Pb3S2Br2 in C2/m by r2SCAN => directional harmonic mean hole mass ⟨1/mh*⟩⁻¹ 0.395 m_e
Sc6SbS4 in P2_1/m, Pb incorporated on the Sb sublattice (Pb_Sb), 1 of 4 replaced by r2SCAN => a 3.780 Å, lattice constant b 18.68 Å, c-axis length 6.348 Å, ⟨dNN⟩ (dopant site, 8-fold coordination) 3.061 Å, volume change per atom 0.399 %
SnAg2 in I4/mmm by r2SCAN (remark: doubtful) => mean carrier speed at the Fermi energy 9.922 10⁵ m/s
BiIr4As3S4 in R3 by PBEsol => εs 22
Ba2CdSb2 in Cmc21, (100) surface, 9.7 Å film by HSE06 => γ_surf 0.6 J/m^2
FeZnSnO4 in Imma, neutral Fe-on-Sn antisite, 28-atom cell by r2SCAN => density of electronic states g(E) within roughly 0.4 eV on either side of the Fermi level 0.184 states/eV per atom, spin polarisation in the vicinity of the Fermi level -96.76 %, total spin moment per cell 22.02 μ_B, maximum spin magnetic moment on a single atom 3.779 μ_B
2H-CuYO2 in P6_3/mmc, Co incorporated on the Cu sublattice (Co_Cu), 1 of 8 replaced by HSE06 => calculated width of the largest electronic gap close to EF 3.004 eV, calculated energy gap between occupied and unoccupied states 3.004 eV, total spin moment per cell 2 μ_B, maximum spin magnetic moment on a single atom 2.017 μ_B; vs lab value: undoped CuYO2 (phase not stated): optical gap = 3.5 eV
Zn2Ni3La, (110) film, around 12 Å in thickness, indices relative to the ordered structure's axes, outermost Ni exchanged for Cu by HSE12 => WF 3.4 eV
SnPbSSe in Cm by r2SCAN => a 7.305 Å, lattice constant b 12.70 Å, c-axis length 7.654 Å
CsCaMnCl6 in C2, (100) surface, 10.4 Å film by HSE12 => maximum spin magnetic moment on a single atom 3.899 μ_B
Pt2NbMg(110) in P4/mmm, 4.0 Å slab by PET-OMat-S (machine-learned potential) => γ_surf 1.8 J/m^2
Pd8Te(100) in I4/mmm, 8.3 Å slab by HSE06 => WF 4.9 eV
Pb3O4 in Pbam, P incorporated on the O sublattice (P_O) (3-fold site), 1 of 16 replaced by LDA (remark: doubtful) => total spin moment per cell 0.375 μ_B, maximum spin magnetic moment on a single atom 0.171 μ_B
VTi5C3N3 in Pm, neutral vacant N site (Va_N) (next to 5 Ti and 1 V), 24-atom supercell, elemental reference states by HSE06 (remark: doubtful: it includes the strain energy of another functional's geometry) => defect formation enthalpy ΔHf 2.2 eV
SnMnTl2Cl6(11-20) in R-3, 3.7 Å slab by HSE06 (remark: not the ground state) => γ_surf 0.2 J/m^2
Sb2Te3 in P-3m1, sheet, 3 layers by r²SCAN+D3(BJ) => ⟨dNN⟩ 3.026 Å, thickness between the outermost atoms 28.57 Å, average interlayer spacing 10.60 Å
L10 IrNb, Ti incorporated on the Nb sublattice (Ti_Nb), 1 of 16 replaced by PBEsol => density of electronic states g(E) within roughly 0.4 eV on either side of the Fermi level 0.847 states/eV per atom
CoCeGe3(100) in I4mm, 4.3 Å slab by PBEsol => γ_surf 1.3 J/m^2
CaZn2Si2 in I4/mmm, (100) surface, 6.3 Å film by r2SCAN => γ_surf 1.0 J/m^2
CaSrSi in F-43m, neutral Ca-on-Sr antisite defect (Ca_Sr), 24 atoms per supercell by HSE03 => calculated width of the largest electronic gap close to EF 0.717 eV, calculated energy gap between occupied and unoccupied states 0.717 eV
La8N2P4BiSb in Amm2 by SG4 => density of electronic states g(E) within roughly 0.4 eV on either side of the Fermi level 0.222 states/eV per atom
SmNa3Br6(11-20) in R-3, 7.4 Å slab by PBEsol => ⟨dNN⟩ 2.825 Å, film thickness measured between the outermost atomic centers 5.513 Å, shortest interatomic distance 2.788 Å
LaVNiP2 in I-4m2, (100) surface, 3.8 Å film by r2SCAN => γ_surf 1.2 J/m^2
wolframite-type WMgO4, P incorporated on the O sublattice (P_O) (next to 1 W), 1 of 16 replaced by PBEsol+SOC => total spin moment per cell 0.983 μ_B, maximum spin magnetic moment on a single atom 0.549 μ_B, maximum on-site orbital magnetic moment (absolute value) 0.072 μ_B